Simulation summary

aluminum nitride (AlN), complex formed by Sc substituting for Al and a N vacancy (Sc<sub>Al</sub>–V<sub>N</sub>), defect charge -2, electron spin 1/2, point symmetry ~C1; r2SCAN on HSE06 geometries; net spin magnetization summed over all Al sites: 0.43 electrons; net spin magnetization summed over all N sites: 0.21 electrons; net spin magnetization summed over all Sc sites: 0.36 electrons